Simulation summary

Crystal; Symmetry; Case; Theory; Remark; Result
Ni(CO)4 on clean Cu(111); -; molecular adsorbate, areal density 1.14 nm⁻²; vdW-DF2; the same calculation in r2SCAN+rVV10 missed its lab check; adsorption energy (negative if bound) -0.34 eV
(201)-oriented nickel monosilicide surface; Pnma; outer planes as cut: Si/Si/Ni/Si at depths of 0.0/0.3/0.6/0.8 Å, axes: 5.2 × 3.4 × 5.6 Å; optB88-vdW//rev-vdW-DF2; not checked against measurements; surface energy γ (at mid-range chemical potentials) 2.05 J/m2
AlN(0001), with NH2 on three in four of the top Al atoms and NH3 on the rest; -; dimethylbis(methylcyclopentadienyl)hafnium adsorbed, 1.00 nm² cell; rev-vdW-DF2//r2SCAN+rVV10; "not checked against measurements; the polar slab has an unscreened field"; molecular ΔE_ads (negative for binding) -0.65 eV
the gas-phase dissociative electron attachment e⁻ + ZnMe(NiPr2) → ZnMe + NiPr2⁻; -; -; ωB97M-V//ωB97X-D3(BJ); not checked against measurements; 0 K thermochemical threshold energy 2.37 eV
dried amorphous SiO2, with strained, exposed Si and 1.4 free OH per nm²; -; "C atom (in C3H9HfO3; bonded to 3 H and O; C-O 1.40 Å; one of 2 alike) of reacted Hf(OMe)4 (split into C3H9HfO3 (on O and Si) and CH3O (on Si)), coverage 0.69 per nm²"; PBEsol ΔSCF on r2SCAN+rVV10 geometries; "its lab check passed, but had no case like this; one small patch, and a learned potential made the glass; the surface is metastable, as it has a lower form; other products may be lower"; EB(C 1s) (adsorbate-free surface E_vac = 0, calibrated to one experimental line) 291.62 eV
gaseous ReOCl2⁻; -; singlet, anion of: dichlorooxorhenium; ωB97X-D3(BJ); -; "q_Hirshfeld(Re) 0.01 e; q_Hirshfeld(O) -0.34 e; per-atom Cl Hirshfeld charge -0.33 e"
ruthenium metal; Fm-3m; Cu substituting for Ru at the (111) coherent twin boundary; r²SCAN; "this method missed its lab check; the reference site may not be converged"; change in fault energy per 1% of sites, estimated for a dilute random solid solution 5.1 mJ/m²
gas-phase oxidative addition Rh(hfac)(CO)2 + H2 → RhH2(hfac)(CO)2; -; hfac: hexafluoroacetylacetonate; ωB97M-V//ωB97X-D3(BJ); -; "κ_Eckart (highest TS, 100 °C) 1; κ_Eckart (highest TS, 200 °C) 1; κ_Eckart (highest TS, 300 °C) 1; κ_Eckart (highest TS, 400 °C) 1"